DFT results

* HfTiSe4 (C2/m), -0.75% biaxial strain in the (001) plane: PBE+D3(BJ) longest center-to-vertex distance in the Hf coordination polyhedron 2.642 Å, strain perpendicular to the (001) plane 0.529 %